First-principles data

compound, space group, system, functional, remark, result
MoO* dissociation to Mo* and O* on Mo(110) at a preadsorbed C coverage of 7.1 nm⁻², -, 1.12 nm² surface supercell, optB88-vdW//rev-vdW-DF2, "the same calculation in rev-vdW-DF2 missed its lab check on clean surfaces' barriers; the surface itself rearranges; the layer rearranges into a higher form than its reference, and a lower one may exist; the layer has a lower arrangement that the search missed; the search may have missed a lower arrangement of the layer; may include a further rebuilding of the surface; only an estimate, as no saddle converged", activation energy from the adsorbed reactant 0.92 eV
"near-interfacial V_O defect with one H atom added, a-Al2O3 on a-SiO2", -, "a-Al2O3 side of interface 1, d = 1.2 Å", r²SCAN, one site in one model; a nearby site is lower; a lower state of another sort isn't counted; includes a wider rearrangement of the stack; a lower structure may be missing; the passivant doesn't stay bonded at the defect; not checked against measurements, "E_bind (> 0 if bound) relative to interstitial H 2.1 Å into amorphous Al2O3, E_F at VBM (a-Al2O3) -0.23 eV"
W substituting for Zr in amorphous Ru50Zr50, -, arithmetic mean over sites, r²SCAN, not checked against measurements; a learned potential made the glass; only 1 site gave a value; sites were chosen for an easy hop of the host's atom, energy gained on bringing a Zr vacancy from far away to a neighbouring site -0.13 eV; E_m (hop into adjacent Zr vacancy) 0.73 eV
ordered In0.75Al0.25As, No. 215, "Zn_In defect, ordered alloy", DD-RSH-CAM, this method missed its lab check, highest stable charge q 0.00 e; lower limit of the stable charge states -1 e
gas-phase dissociative ionization e⁻ + Si(nBu)F3 → SiF3 + nBu⁺ (rearranged) + 2 e⁻, -, -, PBE0-D3(BJ)//ωB97X-D3(BJ), not checked against measurements, thermochemical threshold at 0 K 11.09 eV
formation of the CCl2CH⁺/Cl⁻ ion pair (cation rearranged) in electron collisions with free C2HCl3 molecules, -, parent molecule: trichloroethylene, ωB97M-V//ωB97X-D3(BJ), not checked against measurements, thermochemical threshold at 0 K 8.81 eV
amorphous SiO2 with 4.1 OH/nm², -, "reaction O-H* + SiHCl3 → O-SiCl3* + H2, 1.45 nm² surface unit cell", r2SCAN+rVV10, not checked against measurements; one patch of a glass that a learned potential made; the slab has a lower form, adsorbed-product state energy with respect to the isolated reactants -1.21 eV; energy of the separated products relative to the separated reactants -1.16 eV; energy required to desorb the gaseous product 0.05 eV
α-Al2O3, R-3c, "Rh on Al's site, in its lowest form at each charge", r²SCAN, the supercell may bias an open shell's anisotropy; not checked against measurements, "gradient of formation energy against tensile biaxial strain, (001) plane, charge +1, p-type limit (E_F at VBM) -66 meV/%; first derivative of the defect formation energy with respect to tensile strain, [100] uniaxial stress, q = +1, Fermi level pinned at the top of the valence band -23 meV/%"
an isolated pair of neutral Ni and Lu atoms, -, "lowest electronic state found, classical scattering by the repulsive part of the potential, by centre-of-mass energy", scalar-relativistic LDA, not checked against measurements, transport cross-section σ_tr at E = 100 eV 3.87 Å²; transport cross-section σ_tr at E = 300 eV 2.57 Å²; transport cross-section σ_tr at E = 1000 eV 1.53 Å²; transport cross-section σ_tr at E = 3000 eV 0.857 Å²
polar orthorhombic (Pca21) HfO2 with Y on 6.25% of the cation sites and compensating vacancies on 1.56% of the O sites, -, "(001) layer biaxially strained by -1%, one Hf30Y2O63 quasirandom cell, no configurational averaging", r2SCAN+rVV10, -, volumetric mass density 10.274 g cm⁻³; effective polar phonon frequency ω_eff 315 cm-1
monoclinic HfO2, P21/c, "interstitial H next to interstitial H, net spin 1 μB at charge -1 and 0 μB at charge -2, in a metastable form at charge -1", DD-r2SCAN, one charge is never the lowest (negative U); it has rearranged away from the named sites; the pair isn't bound at some charges; such values missed their lab check, PL band width W(0 K) for electron capture by the -1 state 0.61 eV
InGaZnO4 in the amorphous phase, -, "O atom (bonded to 3 In and 1 Zn; 3.60 Å from the defect) at interstitial H (charge +1; as a hydroxyl; nearest metals Ga at 2.3 Å, Zn at 2.5 Å, Zn at 2.5 Å, In at 2.6 Å and Zn at 2.7 Å)", LAK on r2SCAN geometries, such values missed their lab check; a learned potential made the glass, ¹⁷O C_Q 1.87 MHz
amorphous Ga2O3, -, "O atom (neighbours Ga at 1.82 Å (which has 4 O), Ga at 1.83 Å (4 O), Ga at 1.85 Å (4 O)), defect-free, quenched sample 3, 1 eV broadening, energy scale calibrated to ZnO's measured peak", r2SCAN with half a core hole, not checked against measurements; a learned potential made the glass, oxygen K-shell absorption cross-section σ at the spectrum's only peak 1.79 Mb
the gas-phase reaction AlBrI2 → AlI2 + Br, -, -, ωB97M(2)//PBE0-D3(BJ), not checked against measurements, ΔH_rxn at 298 K 401.5 kJ/mol
amorphous gallium zinc oxide with an atomic Ga:Zn ratio of 1:1, -, "Ga atom (bonded to 4 O; 3.36 Å from the defect) at interstitial H (charge -1; as H on metal; nearest metals Ga at 1.6 Å, Ga at 2.2 Å, Ga at 3.0 Å, Zn at 3.1 Å and Zn at 3.3 Å)", LAK on r2SCAN geometries, such values missed their lab check; a learned potential made the glass; usually not the lowest form at this charge, ⁷¹Ga quadrupolar coupling constant C_Q 13.1 MHz
amorphous indium gallium oxide with an atomic In:Ga ratio of 2:1, -, "O atom (bonded to 4 In; to 3 In without the defect; 2.77 Å from the defect) at interstitial H (charge -1; as H on metal; nearest metals In at 1.9 Å, Ga at 2.4 Å, In at 2.6 Å, Ga at 2.9 Å and In at 3.0 Å)", LAK on r2SCAN geometries, "such values missed their lab check; a learned potential made the glass; usually not the lowest form at this charge; the sign means little, as η is near 1", ¹⁷O C_Q -2.66 MHz
[Ru(NH3)(OH)(H2O)4]2+ (solvent: water), -, "doublet state, octahedral geometry", B3LYP-D4/C-PCM with no outer waters, -, highest ν_harm 3804 cm-1
β-Si3N4(0001) with 6.0 F and 6.0 NH per nm², -, "etch step (*N)SiF3 + CHF3(g) → *N(CHF2) + SiF4(g) (CHF3 breaking the last Si-N back bond; once the site has reacted with 2 HF), 1.50 nm² cell", HSE06-D3(BJ)//r2SCAN+rVV10, not checked against measurements, "initial-state adsorption energy E_ads (negative values indicate binding) -0.29 eV; net reaction energy including product desorption, relative to the separated reactants -0.24 eV; overall reaction energy at the most favorable site found, separated reactants to separated products -0.48 eV; energy of the adsorbed product state with respect to the separated reactants -0.54 eV"
"hydroxylated monoclinic ZrO2(-111), with 4.5 bridging OH per nm²", -, "reacted H2S (split into SH (on Zr) and H (on O)), coverage 0.75 per nm²", r2SCAN on r2SCAN+rVV10 geometries, other products may be lower, adsorbate-induced VL shift vs. the surface before adsorption 0.14 eV
Au, No. 225, "freestanding 1.91-nm-thick (111)-oriented thin film, [1-21] transport, 8 ML slab, 300 K", PBEsol + non-self-consistent spin-orbit coupling on rescaled r2SCAN geometries, not checked against measurements, Sharvin conductance per unit width 21.0 G₀/nm; ballistic conductance per unit cross-sectional area 0.862 ×10¹⁵ S/m²; (G_bal/A)/(G_bal/A)_bulk 0.975; σ/σ_bulk (same constant τ) 0.964
O2 interstitial in amorphous In-Zn oxide with a cation ratio of In:Zn = 2:1, -, "at a site beside a void where it rests at charge 0 as a triplet O2 molecule, with O bonded to Zn at 2.18 Å, In at 2.62 Å, and O bonded to In at 2.59 Å, Fermi level at the conduction band minimum, against O2 gas", DD-PBE0, "a learned potential made the glass; not checked against measurements, and a related check on crystals missed; without dispersion; one site in one model", formation energy in charge state 0 2.06 eV; formation energy in charge state -2 0.60 eV
splitting of the B(OH)F-OSi(OH)3 cluster (borosilicate glass model) at its B-O linkage by F⁻ in aqueous medium, -, "with 3 extra explicit water molecules and 1 M etchant, via an associative route", DLPNO-CCSD(T)/CBS//B3LYP-D4 plus ωB97M-V/SMD solvation, this method missed its lab check, "Gibbs free energy of association of the separated reactants into the reactant complex at 25 °C -3.4 kJ/mol; first transition-state free energy referenced to the reactants at infinite separation (boron–fluorine bond formation, 25 °C) 16.7 kJ/mol; Gibbs free energy of the intermediate (adduct) relative to the separated reactants at 25 °C -32.8 kJ/mol; free energy of the product complex with respect to the isolated reactants at 25 °C -22.4 kJ/mol"
bare W(110), -, "reaction BuCHCH2 → C6H11* + H* (by C-H scission; BuCHCH2 = 1-hexene), 1.13 nm² cell, gas at 10 Pa", transition-state theory on r2SCAN+rVV10, this method missed its lab check on sticking probabilities; assumes that the H is carried off, "log10 of the net rate per site in s⁻¹ at 150 °C, ignoring competing reactions 4.4; log10 of the net rate per site in s⁻¹ at 250 °C, ignoring competing reactions 4.4; log10 of the net rate per site in s⁻¹ at 350 °C, ignoring competing reactions 4.4; log10 of the net rate per site in s⁻¹ at 450 °C, ignoring competing reactions 4.3"
elementary step RuO4* + * → RuO3* + O* on Ru(10-15), -, -, optB88-vdW//rev-vdW-DF2, the same calculation in rev-vdW-DF2 missed its lab check; it probably has a faster way to split, "activation energy from the adsorbed reactant 0.10 eV; E_a,app (from the gas-phase reactant) -6.45 eV"